| crystal | space group | case | measured | theory | result |
|---|---|---|---|---|---|
| NaScHf2O6 | Amm2 | - | - | GGA-PBE | energy of formation -3.1 eV per atom |
| 3C-SiC | - | pressure: 12 GPa | SiC (β, zincblende, F-43m) at ambient pressure: density 3.217 g/cm³ (x-ray) | GGA-PBEsol | density 3.384 g/cm³; mean distance to the nearest neighbour 1.856 Å; shortest distance from Si to another atom 1.856 Å |